Simulation summary

isolated neutral S–Rh diatomic system, lowest electronic state found, positive if the Rh end is positive | scalar-relativistic r2SCAN | electric dipole moment at an internuclear distance of 0.25 Å -1.10 D | electric dipole moment at an internuclear distance of 0.3 Å -1.27 D | electric dipole moment at an internuclear distance of 0.35 Å -1.67 D | electric dipole moment at an internuclear distance of 0.4 Å -1.67 D | electric dipole moment at an internuclear distance of 0.45 Å -1.53 D | electric dipole moment at an internuclear distance of 0.5 Å 0.64 D